Computed values

When Ni5Al3 in Cmmm (+3% equibiaxial strain in (010)) is calculated with EAM (force field), the energy difference ΔE with respect to the unstrained lattice is 16.82 meV atom⁻¹ and the mean in-plane stress σ_∥ (positive = tensile) is 7.470 GPa.
We ran HSE06 hybrid DFT on Mg2YRu2 in I4/mmm (remark: without LO-TO splitting) and found that its maximum zone-center phonon frequency (no LO-TO splitting) is 319 1/cm.
When Li3CeBi2 in P-3m1 (+0.75% equibiaxial strain in (10-10)) is calculated with DFT-LDA, the maximum spin magnetic moment on a single atom is 0.920 μB.
We ran MACE-MPA-0 (machine-learned potential) on dimanganese boride in I4/mcm (-1% equibiaxial strain in (100)) (remark: without LO-TO splitting) and found that its maximum zone-center phonon frequency (no LO-TO splitting) is 431 1/cm.
We ran r2SCAN meta-GGA on Ti3Pt3Ge2C in I-4m2 (remark: without LO-TO splitting) and found that its maximum zone-center phonon frequency (no LO-TO splitting) is 332 1/cm.
When Ni2SiO4 in Fd-3m (-1.6% biaxial strain in the (110) plane) is calculated with HSE06 hybrid DFT, the lowest ω_opt(Γ) (< 0 if imaginary) is 165.5 1/cm.
We ran HSE12s+SOC on SrYAl4 in F-43m (-0.5% equibiaxial strain in (110)) and found that its density of states N(E) averaged over approximately E_F ± 0.2 eV is 0.477 states/eV per atom, its energy difference ΔE with respect to the unstrained lattice is 0.549 meV atom⁻¹ and its mean in-plane stress σ_∥ (positive = tensile) is -0.787 GPa.
When PbAtI in Cm is calculated with rev-vdW-DF2 (remark: doubtful: it includes the strain energy of another functional's geometry), the energy of mixing ΔE_mix (reference states: PbAt2 and PbI2, both in space group P63mc) is 0.326 meV atom⁻¹.
When RbHgAlF6 in P312 is calculated with N12, the calculated E_gap is 3.63 eV.
We ran HSE06 hybrid DFT on TiAlAg2 in Cmcm (remark: doubtful: the cell and its end members may not have kept one structure) and found that its energy of mixing ΔE_mix (reference states: TiAg3 and TiAl3, both in space group P63/mmc) is 2.591 meV atom⁻¹.
We ran r²SCAN+D3(BJ)-ATM on BeZnTe2 in Pmn2_1 (remark: doubtful: it includes the strain energy of another functional's geometry) and found that its formation energy is -0.48 eV per atom.
We ran r²SCAN+rVV10 on AgPbBr3 in Pm (remark: doubtful) and found that its conduction-band effective mass is 0.35 m_0.